{"compound": "bare amorphous HfO2", "system": "etch step Br2(g) → Br (on 1 Hf and 1 O) + Br (on 1 Hf) (Br2 breaking its Br-Br bond), 1.19 nm² cell", "method": "r2SCAN+rVV10", "remark": "one patch of a glass that a learned potential made", "Bader charge of the reacting Hf at the TS [e]": 2.66, "Bader charge of the reacting O at the TS [e]": -1.00}